First-principles data

| Formula | Space group | Functional | Volume [Å³/atom] |
|---|---|---|---|
| Mg2HfC2 | P-3m1 | r²SCAN+rVV10 | 12.9 |